Compound, System, Method, Remark, Result
fluorine-passivated Si0.5Ge0.5(100)-2×1 surface with a single F bonded to every dimer atom, "etch step F2(g) → F (on a further Ge and a further Ge) + F (on the site's neighbour Ge), with the surface's Ge-Ge parted (the first reaction of F2 near the Si-Ge back bond of (*Ge)(*GeF)(*Si)SiF), near the site: one Ge that starts bonded to Si at 2.39, Ge at 2.44, Ge at 2.44 and Ge at 2.45 Å, 1.22 nm² cell", transition-state theory on rev-vdW-DF2//r2SCAN+rVV10, r2SCAN+rVV10 missed its lab check on barriers; another bond may react more easily; one random arrangement of the alloy, "log₁₀[r(1 Torr, 600 °C)/s⁻¹] for reaction from the gas phase (r per free site) 4.4"
H-Ge(111) surface with each top Ge atom singly terminated, "etch step (*Ge)GeCl3 + HF(g) → *GeH + GeCl3F(g) (HF breaking the last Ge-Ge back bond), simulation box with 1.25 nm² in-plane area", transition-state theory on rev-vdW-DF2//r2SCAN+rVV10, r2SCAN+rVV10 missed its lab check on barriers, "log₁₀[r(1 Torr, 25 °C)/s⁻¹] for reaction from the gas phase (r per free site) -27.8; log₁₀[r(1 Torr, 250 °C)/s⁻¹] for reaction from the gas phase (r per free site) -14.8; log₁₀[r(1 Torr, 600 °C)/s⁻¹] for reaction from the gas phase (r per free site) -7.7; decadic logarithm of the barrier-crossing rate constant in s⁻¹ from the adsorbed state at 25 °C -22.4; decadic logarithm of the barrier-crossing rate constant in s⁻¹ from the adsorbed state at 250 °C -7.8"
"Si(111), with one OH on each top Si atom", "reaction O-H* + HfCl4 → O-HfCl3* + HCl (first ligand exchange), 1.15 nm² cell", transition-state theory on rev-vdW-DF2//r2SCAN+rVV10, r2SCAN+rVV10 missed its lab check on barriers, "log10 of the gas-surface reaction rate in s⁻¹ per free site at a reactant gas pressure of 1 Torr and 300 °C 4.2; log10 of the gas-surface reaction rate in s⁻¹ per free site at a reactant gas pressure of 1 Torr and 400 °C 3.4; log k (base 10, s⁻¹) referenced to the adsorbed state, T = 100 °C 8.5; log k (base 10, s⁻¹) referenced to the adsorbed state, T = 200 °C 9.3; log k (base 10, s⁻¹) referenced to the adsorbed state, T = 300 °C 9.8; log k (base 10, s⁻¹) referenced to the adsorbed state, T = 400 °C 10.1"
amorphous SiO2 with 4.1 F per nm², "etch step (*O)SiF3 + Cl2(g) → *OCl + SiClF3(g) (Cl2 breaking the last Si-O back bond; once the site has reacted with 2 HF), at a site where one Si atom starts bonded to F at 1.56, F at 1.57, F at 1.57, O at 1.60 Å, 1.45 nm² cell", transition-state theory on rev-vdW-DF2//r2SCAN+rVV10, "r2SCAN+rVV10 missed its lab check on barriers; a lower path may exist; one patch of a glass that a learned potential made; one site of one small amorphous model; the surface is metastable, as it has a lower form", "log10 of the rate of passing over the activation barrier in s⁻¹ per available site, gas reactant at 1 Torr, 25 °C -43.2; log10 of the rate of passing over the activation barrier in s⁻¹ per available site, gas reactant at 1 Torr, 250 °C -23.9; log10 of the rate of passing over the activation barrier in s⁻¹ per available site, gas reactant at 1 Torr, 600 °C -13.5; common logarithm of the elementary-step rate constant in s⁻¹ at 25 °C, referenced to the adsorbed state -36.0; common logarithm of the elementary-step rate constant in s⁻¹ at 250 °C, referenced to the adsorbed state -15.8"
clean GaAs(001)-c(4×4)α, "reaction Sb(CH3)3(g) → Sb(CH3)2* + CH3* (dissociative adsorption; Sb(CH3)2 goes to the Ga atom and CH3 to the As atom) at the two atoms of one dimer (bare Ga and bare As), the dimer is the middle one of its block, 1.28 nm² cell", transition-state theory on rev-vdW-DF2//r2SCAN+rVV10, r2SCAN+rVV10 missed its lab check on barriers; a lower path may exist, "log10 of the gas-surface reaction rate in s⁻¹ per free site at a reactant gas pressure of 1 Torr and 400 °C -5.6; log10 of the gas-surface reaction rate in s⁻¹ per free site at a reactant gas pressure of 1 Torr and 550 °C -3.8; log10 of the gas-surface reaction rate in s⁻¹ per free site at a reactant gas pressure of 1 Torr and 700 °C -2.6; log k (base 10, s⁻¹) referenced to the adsorbed state, T = 400 °C -0.2; log k (base 10, s⁻¹) referenced to the adsorbed state, T = 550 °C 2.7; log k (base 10, s⁻¹) referenced to the adsorbed state, T = 700 °C 4.7"
otherwise H-covered 3C-SiC(001)-2×1, "reaction SiF4(g) → SiF3* + F* (dissociative adsorption) at the two atoms of one dimer (bare Si and bare Si), 1.52 nm² cell", transition-state theory on r2SCAN+rVV10, this method missed its lab check on barriers, log10 of the gas-surface reaction rate in s⁻¹ per free site at a reactant gas pressure of 1 Torr and 1100 °C 2.7; log10 of the gas-surface reaction rate in s⁻¹ per free site at a reactant gas pressure of 1 Torr and 1350 °C 2.7; log10 of the gas-surface reaction rate in s⁻¹ per free site at a reactant gas pressure of 1 Torr and 1600 °C 2.8
otherwise H-covered Ge(001)-2×1, "reaction SiH2Cl2(g) → SiH2Cl* + Cl* (dissociative adsorption; SiH2Cl goes to the Ge atom and Cl to the Sn atom) at neighbouring atoms of two dimers in one row (bare Ge and bare Sn), 2.56 nm² cell", transition-state theory on HSE06-D3(BJ)//r2SCAN+rVV10 with a ωB97M-V cluster correction, r2SCAN+rVV10 missed its lab check on barriers, "log10 of the gas-surface reaction rate in s⁻¹ per free site at a reactant gas pressure of 1 Torr and 300 °C 1.0; log10 of the gas-surface reaction rate in s⁻¹ per free site at a reactant gas pressure of 1 Torr and 400 °C 1.1; log10 of the gas-surface reaction rate in s⁻¹ per free site at a reactant gas pressure of 1 Torr and 500 °C 1.1; log k (base 10, s⁻¹) referenced to the adsorbed state, T = 300 °C 6.6; log k (base 10, s⁻¹) referenced to the adsorbed state, T = 400 °C 7.4; log k (base 10, s⁻¹) referenced to the adsorbed state, T = 500 °C 8.0"
β-Si3N4(0001) with 6.0 NH2 and 6.0 NH per nm², "etch step (*N)2Si(OH)2 + HF(g) → (*N)SiF(OH)2 + *NH (HF breaking the Si-N back bond; once the site has reacted with 1 H2O; the site also has a dative bond to *NH2), 1.50 nm² cell", transition-state theory on rev-vdW-DF2//r2SCAN+rVV10, r2SCAN+rVV10 missed its lab check on barriers; a higher saddle may lie on the way; a lower path may exist; includes the relief of any strain from the step before, "log₁₀[r(1 Torr, 250 °C)/s⁻¹] for reaction from the gas phase (r per free site) -1.8; log₁₀[r(1 Torr, 600 °C)/s⁻¹] for reaction from the gas phase (r per free site) 0.0; decadic logarithm of the barrier-crossing rate constant in s⁻¹ from the adsorbed state at 25 °C -8.0; decadic logarithm of the barrier-crossing rate constant in s⁻¹ from the adsorbed state at 250 °C 0.8; decadic logarithm of the barrier-crossing rate constant in s⁻¹ from the adsorbed state at 600 °C 5.6"
pristine β-Ga2O3(010), "etch step *Ga + *OH + HCl(g) → *Ga-Cl + H2O(g) (HCl turning OH into H2O; once the site has reacted with 1 HCl), simulation box with 1.37 nm² in-plane area", transition-state theory on r2SCAN+rVV10, "not checked against measurements; a barrierless path may exist; the products lie above the transition state; the surface is metastable, as it has a lower form", "log₁₀[r(1 Torr, 250 °C)/s⁻¹] for reaction from the gas phase (r per free site) 4.3; log₁₀[r(1 Torr, 600 °C)/s⁻¹] for reaction from the gas phase (r per free site) 3.7; decadic logarithm of the barrier-crossing rate constant in s⁻¹ from the adsorbed state at 25 °C 9.5; decadic logarithm of the barrier-crossing rate constant in s⁻¹ from the adsorbed state at 250 °C 10.3; decadic logarithm of the barrier-crossing rate constant in s⁻¹ from the adsorbed state at 600 °C 10.6"
otherwise H-covered diamond(001)-2×1, "reaction H(g) + SiH2Cl* → SiH2* + HCl(g) (abstraction by a radical) at a surface C atom, a neighbouring C bears H, 1.01 nm² cell", transition-state theory on r2SCAN+rVV10, this method missed its lab check on barriers, log10 of the gas-surface reaction rate in s⁻¹ per free site at a reactant gas pressure of 1 Torr and 700 °C 3.0; log10 of the gas-surface reaction rate in s⁻¹ per free site at a reactant gas pressure of 1 Torr and 900 °C 3.4; log10 of the gas-surface reaction rate in s⁻¹ per free site at a reactant gas pressure of 1 Torr and 1100 °C 3.8
unpassivated clean GaSb(110) surface, "reaction Zn(CH3)2(g) → ZnCH3* + CH3* (dissociative adsorption; ZnCH3 goes to the Sb atom and CH3 to the Ga atom) at two bonded surface atoms (bare Ga and bare Sb), slab model with a 1.58 nm² lateral cell", transition-state theory on RPBE//r2SCAN+rVV10, r2SCAN+rVV10 missed its lab check on barriers, log10 of the gas-surface reaction rate in s⁻¹ per free site at a reactant gas pressure of 1 Torr and 400 °C -2.4; log10 of the gas-surface reaction rate in s⁻¹ per free site at a reactant gas pressure of 1 Torr and 550 °C -1.6; log10 of the gas-surface reaction rate in s⁻¹ per free site at a reactant gas pressure of 1 Torr and 700 °C -1.0
a-InGaZnO4 slab with a surface OH concentration of 6.9 per nm², "reaction O-H* + ZnMe2 → O-ZnMe* + CH4 (first ligand exchange), simulation box cross-sectional area: 1.16 nm2", transition-state theory on HSE06-D3(BJ)//r2SCAN+rVV10, r2SCAN+rVV10 missed its lab check on barriers; one patch of a glass that a learned potential made, log10 of the pseudo-first-order rate constant (s⁻¹) for reaction of a free site with the gas at 1 Torr and 300 °C 4.4; log10 of the pseudo-first-order rate constant (s⁻¹) for reaction of a free site with the gas at 1 Torr and 400 °C 3.9; decadic logarithm of the unimolecular rate constant (s⁻¹) for reaction of the adsorbed complex at 100 °C 5.5; decadic logarithm of the unimolecular rate constant (s⁻¹) for reaction of the adsorbed complex at 200 °C 7.0; decadic logarithm of the unimolecular rate constant (s⁻¹) for reaction of the adsorbed complex at 300 °C 8.0; decadic logarithm of the unimolecular rate constant (s⁻¹) for reaction of the adsorbed complex at 400 °C 8.7
"hydroxylated monoclinic HfO2(-111), with 2.3 terminal OH and 2.3 bridging OH per nm²", "reaction Ni(CO)4 → Ni(CO)3* + CO (neutral ligand's displacement), 1.31 nm² cell", transition-state theory on RPBE//r2SCAN+rVV10, not checked against measurements, log10 of the gas-surface reaction rate in s⁻¹ per free site at a reactant gas pressure of 1 Torr and 100 °C -22.2; log10 of the gas-surface reaction rate in s⁻¹ per free site at a reactant gas pressure of 1 Torr and 200 °C -17.3; log10 of the gas-surface reaction rate in s⁻¹ per free site at a reactant gas pressure of 1 Torr and 300 °C -14.1; log10 of the gas-surface reaction rate in s⁻¹ per free site at a reactant gas pressure of 1 Torr and 400 °C -11.8
"tetragonal SrTiO3(001) (clean, TiO2-terminated)", "etch step CH2F2(g) → CH2F (on 1 O and 1 Ti) + F (on 1 Ti) (CH2F2 breaking its C-F bond), periodic surface cell, 1.21 nm² in area", transition-state theory on ωB97M-V//r2SCAN+rVV10, not checked against measurements, "log10 of the rate of passing over the activation barrier in s⁻¹ per available site, gas reactant at 1 Torr, 25 °C -13.3; log10 of the rate of passing over the activation barrier in s⁻¹ per available site, gas reactant at 1 Torr, 250 °C -7.2; log10 of the rate of passing over the activation barrier in s⁻¹ per available site, gas reactant at 1 Torr, 600 °C -3.7; common logarithm of the elementary-step rate constant in s⁻¹ at 25 °C, referenced to the adsorbed state -12.1; common logarithm of the elementary-step rate constant in s⁻¹ at 250 °C, referenced to the adsorbed state -1.6; common logarithm of the elementary-step rate constant in s⁻¹ at 600 °C, referenced to the adsorbed state 4.1"
"amorphous Si2N2O surface bearing 1.7 NH2 groups, 3.4 OH groups and 3.4 NH groups per square nanometer", "etch step (*N)(*O)2Si(NH2) + H2O(g) → (*O)2Si(NH2)(OH) + *NH (H2O breaking the Si-N back bond), at the Si atom initially bonded to two O (1.63, 1.64 Å) and two N (1.71, 1.72 Å), 1.72 Å bond cleaved, 1.18 nm² surface cell", transition-state theory on HSE06-D3(BJ)//r2SCAN+rVV10, "r2SCAN+rVV10 missed its lab check on barriers; a higher saddle may lie on the way; its edge-sharing tetrahedra may be unusually reactive; one patch of a glass that a learned potential made; one site of one small amorphous model; the surface is metastable, as it has a lower form", "log₁₀[r(1 Torr, 250 °C)/s⁻¹] for reaction from the gas phase (r per free site) -6.2; log₁₀[r(1 Torr, 600 °C)/s⁻¹] for reaction from the gas phase (r per free site) -3.0; decadic logarithm of the barrier-crossing rate constant in s⁻¹ from the adsorbed state at 25 °C -14.6; decadic logarithm of the barrier-crossing rate constant in s⁻¹ from the adsorbed state at 250 °C -3.0; decadic logarithm of the barrier-crossing rate constant in s⁻¹ from the adsorbed state at 600 °C 3.2"
AlN(10-10) with adsorbed OH (one per top Al) and H (one per top N), "reaction O-H* + InMe3 → O-InMe2* + CH4 (first ligand exchange), slab model with a 0.93 nm² lateral cell", transition-state theory on rev-vdW-DF2//r2SCAN+rVV10, r2SCAN+rVV10 missed its lab check on barriers, "log10 of the gas-surface reaction rate in s⁻¹ per free site at a reactant gas pressure of 1 Torr and 100 °C 2.3; log10 of the gas-surface reaction rate in s⁻¹ per free site at a reactant gas pressure of 1 Torr and 200 °C 1.7; log10 of the gas-surface reaction rate in s⁻¹ per free site at a reactant gas pressure of 1 Torr and 300 °C 1.3; log10 of the gas-surface reaction rate in s⁻¹ per free site at a reactant gas pressure of 1 Torr and 400 °C 1.0; log k (base 10, s⁻¹) referenced to the adsorbed state, T = 100 °C 6.4; log k (base 10, s⁻¹) referenced to the adsorbed state, T = 200 °C 7.7"
bare InAs(001)-β2(2×4), "reaction Al(CH3)3(g) → Al(CH3)2* + CH3* (dissociative adsorption; Al(CH3)2 goes to the As atom and CH3 to the In atom) at a threefold atom at the trench's edge and the dimer atom that it bears (bare In and bare As), slab model with a 2.96 nm² lateral cell", transition-state theory on RPBE//r2SCAN+rVV10, r2SCAN+rVV10 missed its lab check on barriers, log10 of the gas-surface reaction rate in s⁻¹ per free site at a reactant gas pressure of 1 Torr and 400 °C -1.2; log10 of the gas-surface reaction rate in s⁻¹ per free site at a reactant gas pressure of 1 Torr and 550 °C -0.9; log10 of the gas-surface reaction rate in s⁻¹ per free site at a reactant gas pressure of 1 Torr and 700 °C -0.7
clean (-111) face of ZrO2 in the monoclinic phase, "etch step Br2(g) → Br (on 1 O) + Br (on 1 Zr) (Br2 breaking its Br-Br bond), simulation box with 1.33 nm² in-plane area", transition-state theory on rev-vdW-DF2//r2SCAN+rVV10, not checked against measurements; a lower path may exist, "log₁₀[r(1 Torr, 600 °C)/s⁻¹] for reaction from the gas phase (r per free site) 3.9; decadic logarithm of the barrier-crossing rate constant in s⁻¹ from the adsorbed state at 25 °C 5.5; decadic logarithm of the barrier-crossing rate constant in s⁻¹ from the adsorbed state at 250 °C 8.4; decadic logarithm of the barrier-crossing rate constant in s⁻¹ from the adsorbed state at 600 °C 9.9"
otherwise clean InN(10-10), "reaction H2(g) + C2H5* → H* + C2H6(g) (exchange with a surface group; the molecule's H atom bonds to the surface group's C atom, and the rest of the molecule stays on the surface) at a surface In atom, a neighbouring N bears H, 1.61 nm² cell", transition-state theory on r2SCAN+rVV10, not checked against measurements, log10 of the gas-surface reaction rate in s⁻¹ per free site at a reactant gas pressure of 1 Torr and 400 °C -3.3; log10 of the gas-surface reaction rate in s⁻¹ per free site at a reactant gas pressure of 1 Torr and 550 °C -2.0; log10 of the gas-surface reaction rate in s⁻¹ per free site at a reactant gas pressure of 1 Torr and 700 °C -1.1
clean GaAs(110), "reaction PH3(g) → PH2* + H* (dissociative adsorption; PH2 goes to the Ga atom and H to the Bi atom) at two bonded surface atoms (bare Ga and bare Bi), 1.35 nm² cell", transition-state theory on rev-vdW-DF2//r2SCAN+rVV10, r2SCAN+rVV10 missed its lab check on barriers; a higher saddle may lie on the way, "log10 of the gas-surface reaction rate in s⁻¹ per free site at a reactant gas pressure of 1 Torr and 400 °C -3.4; log10 of the gas-surface reaction rate in s⁻¹ per free site at a reactant gas pressure of 1 Torr and 550 °C -2.2; log10 of the gas-surface reaction rate in s⁻¹ per free site at a reactant gas pressure of 1 Torr and 700 °C -1.3; log k (base 10, s⁻¹) referenced to the adsorbed state, T = 400 °C 2.9; log k (base 10, s⁻¹) referenced to the adsorbed state, T = 550 °C 4.8; log k (base 10, s⁻¹) referenced to the adsorbed state, T = 700 °C 6.1"
bare TiN(100), "etch step CH3Cl(g) → CH3 (on 1 Ti) + Cl (on 1 Ti) (CH3Cl breaking its C-Cl bond), 1.16 nm² cell", transition-state theory on rev-vdW-DF2//r2SCAN+rVV10, not checked against measurements; its electronic state is in doubt, "log10 of the rate of passing over the activation barrier in s⁻¹ per available site, gas reactant at 1 Torr, 25 °C 3.4; log10 of the rate of passing over the activation barrier in s⁻¹ per available site, gas reactant at 1 Torr, 250 °C 3.3; log10 of the rate of passing over the activation barrier in s⁻¹ per available site, gas reactant at 1 Torr, 600 °C 3.4; common logarithm of the elementary-step rate constant in s⁻¹ at 25 °C, referenced to the adsorbed state 7.0; common logarithm of the elementary-step rate constant in s⁻¹ at 250 °C, referenced to the adsorbed state 9.7; common logarithm of the elementary-step rate constant in s⁻¹ at 600 °C, referenced to the adsorbed state 11.2"
bare α-MoO3(010), "ligand transfer O* + CH3COCl → O-CO(CH3)* + Cl*, which hands Cl to a top Mo atom (originally bonded to 6 O), 1.29 nm² cell", transition-state theory on rev-vdW-DF2//r2SCAN+rVV10, not checked against measurements; the slab may be too thin, "log10 of the rate of passing over the activation barrier in s⁻¹ per available site, gas reactant at 1 Torr, 150 °C -11.5; log10 of the rate of passing over the activation barrier in s⁻¹ per available site, gas reactant at 1 Torr, 250 °C -9.1; log10 of the rate of passing over the activation barrier in s⁻¹ per available site, gas reactant at 1 Torr, 350 °C -7.5; common logarithm of the elementary-step rate constant in s⁻¹ at 150 °C, referenced to the adsorbed state -2.6; common logarithm of the elementary-step rate constant in s⁻¹ at 250 °C, referenced to the adsorbed state 0.2; common logarithm of the elementary-step rate constant in s⁻¹ at 350 °C, referenced to the adsorbed state 2.1"
unpassivated clean GaN(10-10) surface, "reaction Ga(CH3)3(g) → Ga(CH3)2* + CH3* (dissociative adsorption; Ga(CH3)2 goes to the N atom and CH3 to the B atom) at two bonded surface atoms (bare B and bare N), slab model with a 1.32 nm² lateral cell", transition-state theory on RPBE//r2SCAN+rVV10, r2SCAN+rVV10 missed its lab check on barriers, log10 of the gas-surface reaction rate in s⁻¹ per free site at a reactant gas pressure of 1 Torr and 700 °C -6.3; log10 of the gas-surface reaction rate in s⁻¹ per free site at a reactant gas pressure of 1 Torr and 900 °C -5.4; log10 of the gas-surface reaction rate in s⁻¹ per free site at a reactant gas pressure of 1 Torr and 1100 °C -4.7
β-ZrF4(-111) surface, "ligand transfer F* + Ga(CH3)3 → CH3* + GaF(CH3)2, which hands CH3 to a top Zr atom (originally bonded to 6 F), periodic surface cell, 1.80 nm² in area", transition-state theory on HSE06-D3(BJ)//r2SCAN+rVV10, r2SCAN+rVV10 missed its lab check on barriers; a higher saddle may lie on the way; a lower path may exist; the products lie above the transition state, "log10 of the rate of passing over the activation barrier in s⁻¹ per available site, gas reactant at 1 Torr, 150 °C -0.9; log10 of the rate of passing over the activation barrier in s⁻¹ per available site, gas reactant at 1 Torr, 250 °C -0.9; log10 of the rate of passing over the activation barrier in s⁻¹ per available site, gas reactant at 1 Torr, 350 °C -0.9; common logarithm of the elementary-step rate constant in s⁻¹ at 150 °C, referenced to the adsorbed state 4.1; common logarithm of the elementary-step rate constant in s⁻¹ at 250 °C, referenced to the adsorbed state 5.4; common logarithm of the elementary-step rate constant in s⁻¹ at 350 °C, referenced to the adsorbed state 6.3"
unpassivated clean GaN(10-10) surface, "reaction NH2N(CH3)2(g) → NH2* + N(CH3)2* (dissociative adsorption; NH2 goes to the N atom and N(CH3)2 to the Ga atom) at two top atoms that face each other across a trough (bare Ga and bare N), slab model with a 1.32 nm² lateral cell", transition-state theory on HSE06-D3(BJ)//r2SCAN+rVV10, r2SCAN+rVV10 missed its lab check on barriers, "log10 of the gas-surface reaction rate in s⁻¹ per free site at a reactant gas pressure of 1 Torr and 700 °C -1.8; log10 of the gas-surface reaction rate in s⁻¹ per free site at a reactant gas pressure of 1 Torr and 900 °C -1.2; log10 of the gas-surface reaction rate in s⁻¹ per free site at a reactant gas pressure of 1 Torr and 1100 °C -0.7; log k (base 10, s⁻¹) referenced to the adsorbed state, T = 700 °C 0.3; log k (base 10, s⁻¹) referenced to the adsorbed state, T = 900 °C 2.8; log k (base 10, s⁻¹) referenced to the adsorbed state, T = 1100 °C 4.6"
fluorinated rutile SnO2(110) slab with 9.3 surface F per nm², "ligand transfer F* + HBr → Br* + HF, which hands Br to a top Sn atom (originally bonded to 5 O and 1 F), periodic surface cell, 1.29 nm² in area", transition-state theory on r2SCAN+rVV10, this method missed its lab check on barriers; sensitive to the slab's thickness, "log10 of the rate of passing over the activation barrier in s⁻¹ per available site, gas reactant at 1 Torr, 150 °C -3.9; log10 of the rate of passing over the activation barrier in s⁻¹ per available site, gas reactant at 1 Torr, 250 °C -2.8; log10 of the rate of passing over the activation barrier in s⁻¹ per available site, gas reactant at 1 Torr, 350 °C -2.0; common logarithm of the elementary-step rate constant in s⁻¹ at 150 °C, referenced to the adsorbed state 1.8; common logarithm of the elementary-step rate constant in s⁻¹ at 250 °C, referenced to the adsorbed state 3.6; common logarithm of the elementary-step rate constant in s⁻¹ at 350 °C, referenced to the adsorbed state 4.8"
(01-12) InF3, "ligand transfer F* + SOCl2 → Cl* + SOFCl, which hands Cl to a top In atom (originally bonded to 6 F), periodic surface cell, 1.17 nm² in area", transition-state theory on ωB97M-V//r2SCAN+rVV10, r2SCAN+rVV10 missed its lab check on barriers; the barrier may be largely the molecule's release from another site, "log10 of the rate of passing over the activation barrier in s⁻¹ per available site, gas reactant at 1 Torr, 150 °C -0.8; log10 of the rate of passing over the activation barrier in s⁻¹ per available site, gas reactant at 1 Torr, 250 °C -0.4; log10 of the rate of passing over the activation barrier in s⁻¹ per available site, gas reactant at 1 Torr, 350 °C -0.1; common logarithm of the elementary-step rate constant in s⁻¹ at 150 °C, referenced to the adsorbed state 4.6; common logarithm of the elementary-step rate constant in s⁻¹ at 250 °C, referenced to the adsorbed state 6.3; common logarithm of the elementary-step rate constant in s⁻¹ at 350 °C, referenced to the adsorbed state 7.4"